Simulation summary

monoclinic ZnGaInO$_4$ [P2/m, no. 10], V$_\text{In}$-Si$_\text{Ga}$, Ga and Zn ordered in rows, charge -2, on the In site with 6 O at 2.15 to 2.21 Å / r2SCAN / Bader charge of Zn (one atom 4.4 Å from the defect's centre) 1.33 e / Bader charge of Ga (one atom 4.4 Å from the defect's centre) 1.92 e